compound; space group; case; method; remark; result
Y6AuAg5; P2/m; Ca substituting for Y (14-fold site), 1 in 12; r²SCAN; -; DOS within ~0.4 eV of EF 0.648 states/eV per atom
cubic AlPtCoMn; #216; neutral Al vacancy (V_Al), 32 atoms/cell; r²SCAN; -; "DOS within ~0.4 eV of EF 0.463 states/eV per atom; cell spin magnetic moment 39.2 Bohr magnetons; max. atomic spin moment ms 3.677 Bohr magnetons"
monoclinic PtRh2YB; #10; Zr on the Y site (Zr_Y), 1 out of 6; r²SCAN; -; DOS within ~0.4 eV of EF 0.320 states/eV per atom
orthorhombic Cu3BaO4; #65; Sb on the Cu site (Sb_Cu) (site 2 of 2), 1 out of 12; GGA-PBEsol; doubtful: the moment doesn't fit the electron count, so bands are partly filled on this k-mesh; "DOS within ~0.4 eV of EF 0.308 states/eV per atom; spin polarization near the Fermi level -2.72 %; cell spin magnetic moment 0.919 Bohr magnetons; max. atomic spin moment ms 0.309 Bohr magnetons"
tetragonal Ga4Ti2Sc; #139; neutral Ga vacancy (V_Ga), 28 atoms/cell; r²SCAN; -; DOS within ~0.4 eV of EF 0.771 states/eV per atom
monoclinic W3TaS2Se6; #6; I on the Se site (I_Se) (site 5 of 6), 1 out of 12; HSE06+D3(BJ); -; DOS within ~0.4 eV of EF 0.177 states/eV per atom
tetragonal Ni2Pd2CoFe5; #123; -; AM05; -; "DOS within ~0.4 eV of EF 0.926 states/eV per atom; spin polarization near the Fermi level -51.44 %; max. atomic spin moment ms 2.821 Bohr magnetons"
tetragonal AgCo2Zr3; #123; -; TM; doubtful: the cells may be in different spin or electronic states, so their differences needn't come from the stated change; DOS within ~0.4 eV of EF 1.174 states/eV per atom
rhombohedral Sn4Cu2Ni; #166; -; LDA; -; DOS within ~0.4 eV of EF 0.413 states/eV per atom
tetragonal GaNiCoFe; #119; Au on the Co site (Au_Co), 1 out of 8; AM05; -; "DOS within ~0.4 eV of EF 0.794 states/eV per atom; spin polarization near the Fermi level -48.44 %; cell spin magnetic moment 30.39 Bohr magnetons; max. atomic spin moment ms 2.684 Bohr magnetons"
tetragonal Rh2La3C2N3; #139; O on the C site (O_C), 1 out of 10; GGA-PBEsol; -; DOS within ~0.4 eV of EF 0.282 states/eV per atom
monoclinic NiCo3Ru2; #6; neutral B interstitial defect (B_i), 36 atoms/cell; LDA; -; "DOS within ~0.4 eV of EF 1.353 states/eV per atom; spin polarization near the Fermi level -10.16 %; cell spin magnetic moment 23.97 Bohr magnetons; max. atomic spin moment ms 1.593 Bohr magnetons"
tetragonal RuMnYC2; #119; -; GGA-PBEsol; -; "DOS within ~0.4 eV of EF 0.632 states/eV per atom; spin polarization near the Fermi level -13.35 %; max. atomic spin moment ms 0.550 Bohr magnetons"
Ta2CN; P-6m2; -; r2SCAN+D3(BJ)-ATM; -; DOS within ~0.4 eV of EF 0.488 states/eV per atom
monoclinic Pt9Pd3Nb4; #8; -; r²SCAN; -; "DOS within ~0.4 eV of EF 0.541 states/eV per atom; mixing enthalpy with respect to Pmmn NbPt3 and Pmmn NbPd3 -17.80 meV atom⁻¹"
hexagonal W4TaN5; #187; neutral N vacancy (V_N) (site 3 of 3), 40 atoms/cell; r2SCAN+SOC; -; DOS within ~0.4 eV of EF 0.395 states/eV per atom